Computed values

Within r2SCAN+U, Li4Co3Sn3Sb2O16 (#8) is found to have a computed least direct gap of 1.25 eV.
Within HSE06, Ag3AsSe4 (#31) is found to have a computed least direct gap of 0.96 eV.